Simulation summary

| Compound | Case | Method | Remark | r_min(Nb–N) measured from the solute [Å] | r_min(Nb–Mo) measured from the solute [Å] | r_min(Nb–Ti) measured from the solute [Å] | QTAIM charge of the Nb solute [e] | Atomic volume of the Nb solute (Voronoi) [Å3] |
|---|---|---|---|---|---|---|---|---|
| Nb segregated to the coincidence interface between Mo(001) and TiN(001) | most stable site, solute coverage 1 atom per 0.79 nm², 8:9 coincidence cell, 45° rotation, TiN strained -0.7% and -0.7% | DFT (r2SCAN) | an idealized interface, with no sites tried inside the TiN | 2.35 | 2.80 | 3.16 | 0.93 | 18.0 |